Computed values

Compound, Space group, Method, Magnetic moment [μB/atom]
NbCoGa₂, P4/mmm, GGA-PBEsol, 0.1